formula & space group & method & theoretical band gap [eV] \\
\hline
Al$_{23}$B$_8$N$_{32}$Sn & P1, No. 1 & HSE06 & 1.83 \\
BiMgAsBr$_2$ & R3m & HSE06+D3 & 1.76 \\
Na4Ge2Se & Fd-3m & HSE06 & 2.09 \\
As$_7$Ba$_2$Br & P2$_1$/m, No. 11 & HSE06 & 1.40 \\